Simulation summary

Eu5 O7 S6 V3 (Pmmn, orthorhombic), 151Eu Mössbauer parameters / r2SCAN / average isomer shift relative to EuF3 -3.3 mm/s
ordered CsI0.25Cl0.75 (Cmmm, orthorhombic) / r2SCAN+rVV10 / electron band mass 0.41 m_0
C16H14Cl2N2O2 (P-1, triclinic) / r2SCAN+rVV10 / shear modulus 6.1 GPa / Young's modulus 16.1 GPa / lateral contraction ratio ν 0.32 / mass per unit volume 1.62 g/cm3 / bulk modulus of elasticity 12.9 GPa / universal anisotropy 13
Mo2 O8 Rb1 Tm1 (C2/c, monoclinic) / HSE06 (remark: 4f levels left out) / calculated E_g (direct) 4.57 eV
Ag1 Cr2 Fe1 O8 (P-3m1, trigonal) / r2SCAN+U / magnetization 0.36 T
Cs2 F6 Mn1 Na1 (C2/m, monoclinic) / HSE06 / calculated E_g (direct) 3.48 eV
Bi1 Hf7 (I4/mmm, tetragonal) / r2SCAN / mean imaginary part of the interband dielectric function from 800 to 2500 nm 44
Au2 Ba3 Pd3 (Cmcm, orthorhombic) / r2SCAN / number of electrons in occupied 5p states per Ba atom 6.0 / mean energy of the filled barium 5p states measured from the Fermi level -13.60 eV / number of electrons in occupied 4d states per Pd atom 9.6 / mean energy of the filled palladium 4d states measured from the Fermi level -2.12 eV / number of electrons in occupied 5d states per Au atom 9.8 / mean energy of the filled gold 5d states measured from the Fermi level -4.43 eV
Li1 O4 Pt1 Rb3 (C2/c, monoclinic) / r2SCAN / electron effective mass for density of states calculations 24 m_0 / N_c at 300 K 3e+21 cm^-3 / energy separation to the next conduction band of the same spin 0.11 eV / m_h* 13 m_0 / density of states effective mass of holes 16 m_0 / effective density of states in the valence band at 300 K 1.7e+21 cm^-3
Al1 Co2 Ga1 Mn2 Pd2 (P-4m2, tetragonal) / r2SCAN / net magnetic moment μ 1.28 Bohr magnetons per atom
Fe3F8·2H2O (P-1, triclinic) / r2SCAN+U / bulk modulus divided by modulus of rigidity 1.54 / v_l 5.36 km s⁻¹ / S-wave velocity V_S 3.16 km s⁻¹ / average sound velocity 3.50 km s⁻¹ / Debye temperature 471 K / minimum phonon thermal conductivity 1.3 W/m-K
KBeInCl4 (P21/m) / r2SCAN+rVV10 / EFG tensor eigenvalue V_zz for K -1.33 ×10²¹ V/m² / EFG asymmetry parameter η at the K site 0.51 / unsigned quadrupole coupling constant (QCC) of K 1.95 MHz / highest K NQR frequency 1.01 MHz / EFG tensor eigenvalue V_zz for Be -0.04 ×10²¹ V/m² / EFG asymmetry parameter η at the Be site 0.11
Hf2GaSb3 (P-4m2) / r2SCAN / second-order elastic constant C11 176 GPa / second-order elastic constant C12 65.1 GPa / second-order elastic constant C13 55.7 GPa / second-order elastic constant C33 203 GPa / second-order elastic constant C44 57.3 GPa / second-order elastic constant C66 99.5 GPa
Au1 Bi2 Sr4 (R-3m, rhombohedral) / r2SCAN+rVV10 / abs. cross section per particle volume (small sphere in water, 400–700 nm) 10 μm²/μm³ / abs. cross section per particle volume (small sphere in water, 700–1350 nm) 7.0 μm²/μm³
La7Co2Sn3 (Cmmm) / r2SCAN / real part ε_1 of the complex permittivity for 633 nm light 2.3 / ε_2 at 633 nm 20
Au3 Ca2 Zn1 (Pmm2, orthorhombic) / r2SCAN / abs. cross section per particle volume (small sphere in water, 400–700 nm) 24 μm²/μm³ / abs. cross section per particle volume (small sphere in water, 700–1350 nm) 11 μm²/μm³